oxygen vacancy (V_O) close to the interface between amorphous SiO₂ and amorphous InGaZnO₄ (model 2) (5.7 Å into the amorphous SiO2 from interface 2) was studied in r²SCAN (remark: one site in one model; one charge is only metastable; a lower state of another sort isn't counted; the same calculation in HSE06 missed its lab check), where its +2/+1 CTL referenced to the VBM of amorphous InGaZnO₄ equals 1.81 eV and its +2/0 CTL referenced to the VBM of amorphous InGaZnO₄ equals 1.75 eV.
N_O with added H near the a-Al₂O₃/a-InGaZnO₄ interface (6.6 Å into the amorphous InGaZnO4 from interface 2) was studied in HISS (remark: one site in one model; a metastable level in HSE06; the passivant doesn't stay bonded at the defect; includes a wider rearrangement of the stack; the same calculation in HSE06 missed its lab check), where its +1/0 CTL referenced to the VBM of amorphous InGaZnO₄ equals 1.48 eV.